Q: What does r2SCAN meta-GGA give for the (10-11) PdRhO2 surface in R-3m, rhombohedral?
A: The surface energy is 1.6 J m-2.

Q: What does r2SCAN+rVV10 give for the (001) Pb4Ti2Sb2O13 surface in Imm2, orthorhombic?
A: The surface energy is 1.1 J m-2.

Measurements on Zr (α (hcp), P63/mmc) find a mean surface energy of 1.9 J/m².
Q: What does r2SCAN meta-GGA give for the (20-21) surface of ω-Zr in P6/mmm?
A: The surface energy is 1.8 J m-2.

Task: estimate the r2SCAN+rVV10 result for the (10-11) surface of Pt3Te2 in R32.
Answer: surface energy 0.9 J m-2

Q: What does r2SCAN meta-GGA give for the (100) Pb3GeO5 surface in P21, monoclinic?
A: The surface energy is 0.4 J m-2.

Task: estimate the r2SCAN+rVV10 result for the (011) C4N4S3 surface in P21/m, monoclinic.
Answer: surface energy 0.2 J m-2

Q: What does r2SCAN+D4 give for the (031) face of dimorphite (tetraarsenic trisulfide)?
A: The surface energy is 0.1 J m-2.

Task: estimate the r2SCAN meta-GGA result for the (011) Mn8Ge surface in Fmmm, orthorhombic.
Answer: surface energy 1.6 J m-2

Task: estimate the r2SCAN meta-GGA result for the (210) LiCaP surface in Pnma, orthorhombic.
Answer: surface energy 0.8 J m-2

Task: estimate the r2SCAN meta-GGA result for the (211) surface of Mn17Fe12 in I-43m.
Answer: surface energy 1.9 J m-2

Task: estimate the r2SCAN meta-GGA result for the (301) chalcopyrite CaGeN2 surface.
Answer: surface energy 1.7 J m-2

Q: What does r2SCAN+rVV10 give for the (105) NdPt2In7 surface in I4/mmm, tetragonal?
A: The surface energy is 1.1 J m-2.

Q: What does r2SCAN meta-GGA give for the (010) NaRhPb2 surface in Cmcm, orthorhombic?
A: The surface energy is 0.4 J m-2.

Q: What does r2SCAN meta-GGA give for the (110) Cs2SiS3 surface in C2/m, monoclinic?
A: The surface energy is 0.2 J m-2.

Task: estimate the r2SCAN meta-GGA result for the (107) surface of Sr2Cu2CoO2S2 in I4/mmm.
Answer: surface energy 0.8 J m-2

Q: What does r2SCAN meta-GGA give for the (310) surface of Ta3Ga2 in P4/mbm?
A: The surface energy is 2.6 J m-2.